Computed values

reaction Co(iPr-dad)2* → Co(iPr-dad)* + iPr-dad* on Si-terminated CoSi2(111), iPr-dad: 1,4-diisopropyl-1,4-diazabutadiene by RPBE//rev-vdW-DF2 (remark: this method puts whole depositions too far uphill) => ΔrE for separately adsorbed species -2.01 eV
otherwise clean silicon (001)-(2×1) surface, reaction AsH2* → AsH* + H* (decomposition of an adsorbed fragment; the group's H moves to a surface Si atom that is two bonds from its site, and its As atom bonds to a surface Si atom that is two bonds from its site) at the two atoms of one dimer (Si-AsH2 and Si-H), cell cross-section 2.36 nm² parallel to the surface by rev-vdW-DF2//r2SCAN+rVV10 (remark: not checked against measurements; a bare dimer is flat rather than buckled in some state) => ΔE_rxn, product at the best site found -0.81 eV
the reaction Ni(CH3N(CH2)CH2CH2N(CH3)CH3)Cl2* → NiCl2* + CH3N(CH2)CH2CH2N(CH3)CH3* on Ni/Si-terminated NiSi(111) by rev-vdW-DF2 (remark: this method puts whole depositions too far uphill) => ΔrE for separately adsorbed species -0.26 eV
clean W(110), reaction Ru(acac)2(CO)2 → Ru(acac)(CO)2* + acac* (Ru(acac)2(CO)2 = bis(acetylacetonato)dicarbonylruthenium), cell footprint 1.48 nm² by optB88-vdW//r2SCAN+rVV10 (remark: not checked against measurements) => ΔE, separated reactants → adsorbed products -4.88 eV
amorphous HfO₂ with 6.7 OH/nm², reaction MoO2Cl2 → MoO2Cl* + Cl* at a full inhibitor layer of aniline (bound by aniline + OH* → C6H6N* + H2O; 4.2 per nm²), cell footprint 1.19 nm² by r2SCAN+rVV10 (remark: not checked against measurements; in the adsorbed product the ligand only bridges to the surface; one patch of a glass that a learned potential made) => ΔE, separated reactants → adsorbed products 0.20 eV
the reaction C2H6* → C2H5* + H* on Si-terminated IrSi(011) (axes b < a < c) by RPBE//rev-vdW-DF2 (remark: not checked against measurements) => ΔrE for separately adsorbed species -0.21 eV
the reaction CH3C(C)OH* → CH3CC* + OH* on Ru(0001) by optB88-vdW//rev-vdW-DF2 (remark: not checked against measurements) => ΔrE for separately adsorbed species -0.38 eV
amorphous Al₂O₃ with 7.2 OH/nm², reaction MoCl5 → MoCl4* + Cl* at a full inhibitor layer of acetic acid (bound by AcOH + OH* → C2H3O2* + H2O; 5.4 per nm²), less one molecule per cell,, cell footprint 1.11 nm² by optB88-vdW//r2SCAN+rVV10 (remark: not checked against measurements; one patch of a glass that a learned potential made; the reference layer relaxed to a lower form; the slab has a lower form) => ΔE, separated reactants → adsorbed products 1.13 eV
reaction Ir(MeCp)(chd)* + O* → Ir(cyclo[CH2CHCHCHCHCH])(MeCp)* + OH* on Ir(211), chd: 1,3-cyclohexadiene by r2SCAN+rVV10//rev-vdW-DF2 (remark: this method puts whole depositions too far uphill; a pose with a barely broken bond is lower) => ΔrE for separately adsorbed species -1.11 eV
a-Si₃N₄ with 4.3 NH₂/nm² and 4.3 NH/nm², reaction N-H* + AlHMe2 → N-AlMe2* + H2 (AlHMe2 = hydridodimethylaluminium), cell footprint 1.16 nm² by r2SCAN+rVV10 (remark: not checked against measurements; its edge-sharing tetrahedra may be unusually reactive; one patch of a glass that a learned potential made; the slab has a lower form) => ΔE, separated reactants → separated products -2.10 eV
CHC* dissociation to CH* + C* on β-Mo₂N(001) (Mo/N termination) by RPBE//rev-vdW-DF2 (remark: not checked against measurements) => ΔrE for separately adsorbed species -1.10 eV
the reaction AlCpCl2* → AlCpCl* + Cl* on Al/Ir-terminated IrAl(110) by rev-vdW-DF2 (remark: this method puts whole depositions too far uphill) => ΔrE for separately adsorbed species 0.02 eV
reaction SiCl* → Cl* + Si* on Ru/Si-terminated CsCl-type RuSi(110) by RPBE//rev-vdW-DF2 (remark: not checked against measurements) => ΔrE for separately adsorbed species 1.00 eV
elementary step CH₂C(O)CHO* + * → CH₂C(O)CO* + H* on Cu(111) by optB88-vdW//rev-vdW-DF2 (remark: not checked against measurements) => ΔrE for separately adsorbed species 0.62 eV
clean InAs (110), reaction Al (adatom) + In (top layer) → Al (top layer) + In (adatom) (an adatom's exchange into the top layer), cell cross-section 1.57 nm² parallel to the surface by r2SCAN+rVV10 (remark: not checked against measurements; its electronic state is in doubt) => reaction energy, E(products) − E(reactants) -0.87 eV
the reaction Ta((CH3)3CN)* → Ta(CH3C(CH2)(CH3)N)* + H* on N-terminated ε-TaN(10-11) by RPBE//rev-vdW-DF2 (remark: this method puts whole depositions too far uphill) => ΔrE for separately adsorbed species -0.78 eV